Computed values

When CoHf6Ir5 (space group P2/m, no. 10) is calculated with r2SCAN, the distance between the nearest hafnium and iridium atoms is 2.72 angstrom and the distance between the nearest hafnium and cobalt atoms is 2.82 angstrom.
We ran r2SCAN+SOC on Ca2Mg(NO3)6·12H2O (space group R-3, no. 148) and found that its r2SCAN band gap with spin-orbit coupling is 4.33 eV.